Computed values

| Compound | Space group | Case | Method | Remark | Result |
|---|---|---|---|---|---|
| (2×1)-reconstructed Si(100) surface with each dimer atom capped by a single H | - | band of the rock of CH3 bonded to Al (the 3rd highest in wavenumber of 3 such; one mode per cell) at the reacting site after the step Si-H* + AlMe3 → Si-AlMe2* + CH4, cell area 1.2 nm² | PBEsol | not checked against measurements; the product may have lower forms; rough, from few k-points | infrared intensity (per cell, summed over both in-plane directions) 0.5 km/mol |
| the aqueous cleavage of the Si-Cl bond of SiH3-Cl by water (helped by HF) | - | 3 further explicit waters, etchant at 1 mol/L, associative path | LC-ωPBE-D3(BJ)/SMD//B3LYP-D4 | this method missed its lab check; no saddle was found, so a constrained structure stands in for it | Gibbs energy of the first transition state relative to the separated reactants (Si-O forms, 25 °C) 27.5 kJ/mol |
| Ta3N5 | Cmcm | interstitial Mg | HSE06 | - | distance from the Mg atom to its nearest neighbour, N (charge +2) 2.24 Å |
| indium zinc oxide (amorphous, 1 In per 2 Zn) | - | random atom, pristine | HSE06 ΔSCF on r²SCAN geometries | not checked against measurements; a learned potential made the glass | core-level O 1s binding-energy shift (relative to its element's mean in the defect-free film, highest of 16 sites) 0.49 eV; scatter (1σ) of the core-level O 1s binding-energy shift (over 16 sites) 0.28 eV; core-level O 1s binding-energy shift (relative to its element's mean in the defect-free film, mean over the 3 sites where it's bonded to 2 In and 2 Zn) -0.01 eV; core-level O 1s binding-energy shift (relative to its element's mean in the defect-free film, mean over the 3 sites where it's bonded to 3 In and 1 Zn) 0.10 eV; core-level O 1s binding-energy shift (relative to its element's mean in the defect-free film, mean over the 4 sites where it's bonded to 1 In and 3 Zn) 0.04 eV; core-level Zn 2p binding-energy shift (relative to its element's mean in the defect-free film, mean over 4 sites) 0.24 eV |